{"formula": "RaPuF6", "sg": "R-3m", "xc": "DFT-r2SCAN", "energy above hull (E_hull) [meV atom⁻¹]": 54, "atomization energy per atom [eV atom⁻¹]": 5.15, "ρ_calc [g/cm3]": 4.28, "formation energy E_f calculated with spin–orbit coupling (SOC) [eV atom⁻¹]": -3.929}
{"formula": "SrRu2Ga3", "sg": "Cmcm", "xc": "DFT-r2SCAN", "real permittivity ε′ at 633 nm": -5.2, "imaginary part of the dielectric constant at a wavelength of 633 nm": 10}
{"formula": "KMg2AlF8", "sg": "C2/m", "xc": "r²SCAN shifted to the HSE06 gap", "static refractive index n(0)": 1.35, "ε∞": 1.83, "index of refraction n for 589 nm light": 1.36, "Δn(λ → ∞)": 0.011, "birefringence Δn at 589 nm": 0.012, "Abbe coefficient": 120}
{"formula": "YSc3Se4", "sg": "Cmmm", "xc": "DFT-r2SCAN", "L* value": 71, "CIE 1976 a* coordinate": 9, "colour coordinate b*": 52, "CIELAB chroma C*": 52}
{"formula": "Ca5Pd6In", "sg": "Immm", "xc": "DFT-r2SCAN", "energy width ΔE of the hyperbolic window [eV]": 0.00, "mean ε2 over 800–2500 nm (interband only, no Drude term)": 42}
{"formula": "NaTl2USe4", "sg": "P2/m", "xc": "r²SCAN+rVV10", "mean atomic volume [Å³ per atom]": 28}
{"formula": "Ba3Cu2Si4", "sg": "C2/m", "xc": "DFT-r2SCAN", "mean ε2 over 800–2500 nm (interband only, no Drude term)": 18}
{"formula": "W2AlB", "sg": "P63/mmc", "xc": "DFT-r2SCAN", "ΔHf [eV atom⁻¹]": -0.1}
{"formula": "HoV6Sn6", "sg": "P6/mmm", "xc": "DFT-r2SCAN", "avg. Bader charge (Ho) [e]": 1.44, "avg. Bader charge (V) [e]": 0.52, "avg. Bader charge (Sn) [e]": -0.76}
{"formula": "CaYAuSi3", "sg": "Fmmm", "xc": "DFT-r2SCAN", "4d orbital population per Y atom (occupied states)": 2.2, "centroid of the occupied Y 4d PDOS (EF = 0) [eV]": -2.60, "5d orbital population per Au atom (occupied states)": 9.5, "centroid of the occupied Au 5d PDOS (EF = 0) [eV]": -6.07, "3p orbital population per Si atom (occupied states)": 3.3, "centroid of the occupied Si 3p PDOS (EF = 0) [eV]": -3.71}
{"formula": "Pt2InGa", "sg": "P21/m", "xc": "DFT-r2SCAN", "L* value": 77, "CIE 1976 a* coordinate": 2, "colour coordinate b*": 1, "CIELAB chroma C*": 2}
{"formula": "Cr4InAlC2", "sg": "P-6m2", "xc": "DFT-r2SCAN", "logarithmic volume derivative of the magnetic moment": 1.48, "hydrostatic bulk modulus [GPa]": 122}
{"formula": "CsTh2(PO4)3", "sg": "C2/c", "xc": "DFT-r2SCAN", "first-order pressure coefficient of the electronic gap [meV/GPa]": 41.9, "theoretical V(dE_g/dV) [eV]": -4.05, "theoretical dE_g^dir/d ln V [eV]": -4.22, "hydrostatic bulk modulus [GPa]": 96.6}
{"formula": "Ba2Zn3In4Ge", "sg": "P-4m2", "xc": "DFT-r2SCAN", "density of electronic states at εF [per eV per atom]": 0.33}
{"formula": "YFeRu", "sg": "Imma", "xc": "DFT-r2SCAN", "avg. Bader charge (Y) [e]": 1.52, "avg. Bader charge (Fe) [e]": -0.27, "avg. Bader charge (Ru) [e]": -1.25}
{"formula": "Li8Rh4O11", "sg": "P1", "xc": "DFT-r2SCAN", "ΔHf [eV atom⁻¹]": -1.5}
{"formula": "UOS", "sg": "P4/nmm", "xc": "DFT-r2SCAN", "magnetization [T]": 0.47, "spin polarization P at the Fermi energy [%]": 100}
{"formula": "TiCoSn", "sg": "Pnma", "xc": "DFT-r2SCAN", "logarithmic volume derivative of the magnetic moment": 1.48, "hydrostatic bulk modulus [GPa]": 106}
{"formula": "Cd4ZnS5", "sg": "R3m", "xc": "GW (G₀W₀@r²SCAN)", "theoretical Eg (direct) [eV]": 2.43, "QP renormalization factor Z_VBM": 0.77, "Z_CBM": 0.80, "theoretical energy gap including spin-orbit interaction [eV]": 2.42, "theoretical lowest direct bandgap including spin-orbit interaction [eV]": 2.42}
{"formula": "Ti3PtGa2", "sg": "P4/mmm", "xc": "DFT-r2SCAN", "ΔHf [eV atom⁻¹]": -0.7}
{"formula": "Pt2Ge", "sg": "I4/mmm", "xc": "DFT-r2SCAN", "theoretical energy gap including spin-orbit interaction [eV]": 0.00}
{"formula": "Y2Ag5Zn12", "sg": "R-3m", "xc": "DFT-r2SCAN", "4d orbital population per Y atom (occupied states)": 2.7, "centroid of the occupied Y 4d PDOS (EF = 0) [eV]": -2.05, "4d orbital population per Ag atom (occupied states)": 9.8, "centroid of the occupied Ag 4d PDOS (EF = 0) [eV]": -5.35, "3d orbital population per Zn atom (occupied states)": 10, "centroid of the occupied Zn 3d PDOS (EF = 0) [eV]": -7.61}
{"formula": "CsRb5Br6", "sg": "C2/m", "xc": "r²SCAN+rVV10", "C44 [GPa]": 13.0, "C55 [GPa]": 13.0, "C66 [GPa]": 8.2, "C15 [GPa]": -6.9, "C25 [GPa]": 6.9, "C35 [GPa]": 0.0}
{"formula": "La4Bi2SbAs", "sg": "P2/m", "xc": "r²SCAN+rVV10", "solar absorptance αs (opaque) [%]": 62, "T_lum (film thickness 10 nm) [%]": 41, "energy width ΔE of the hyperbolic window [eV]": 0.00, "mean ε2 over 800–2500 nm (interband only, no Drude term)": 11}